When the rubidium bromide (100)/barium telluride (100) interface is calculated with r2SCAN+rVV10 with HSE06 band edges, the valence-band edge of RbBr above that of BaTe is -2.66 eV and the conduction-band edge of RbBr above that of BaTe is 0.658 eV.
When the lead telluride (100)/tin telluride (100) interface is calculated with r2SCAN+rVV10 with HSE06 band edges, the valence-band edge of PbTe above that of SnTe is -0.735 eV and the conduction-band edge of PbTe above that of SnTe is -0.604 eV.
When the t-ZrO2(100)/aluminum nitride (11-20) interface is calculated with r2SCAN+rVV10 with HSE06 band edges, the valence-band edge of ZrO2 above that of AlN is -1.68 eV and the conduction-band edge of ZrO2 above that of AlN is -1.63 eV.
We ran r2SCAN+rVV10 with HSE06 band edges on the Ca2ZnN2(001)/tristrontium silicate (100) interface and found that its valence-band edge of Ca2ZnN2 above that of Sr3SiO5 is 2.18 eV and its conduction-band edge of Ca2ZnN2 above that of Sr3SiO5 is -1.83 eV.